DFT results

crystal & symmetry & functional & remark & result \\
\hline
YWN3 & R3c & r2SCAN & signs depend on the cell's orientation & second-harmonic coefficient (d33) -82.5 pm/V; second-harmonic coefficient (d31) -25.2 pm/V; second-harmonic coefficient (d22) -2.44 pm/V \\
SrMg₂V₂O₈ & I4₁cd, No. 110 & r2SCAN & signs depend on the cell's orientation & second-harmonic coefficient (d33) -0.46 pm/V; second-harmonic coefficient (d31) -0.17 pm/V \\
Na₂Ca₃Ta₂O₉ & R32, No. 155 & r2SCAN & signs depend on the cell's orientation & second-harmonic coefficient (d11) 2.15 pm/V \\
Ca₅TiN₄F₂ & Amm2, No. 38 & r2SCAN & signs depend on the cell's orientation & second-harmonic coefficient (d32) -12.3 pm/V; second-harmonic coefficient (d31) 8.60 pm/V; second-harmonic coefficient (d33) 6.12 pm/V \\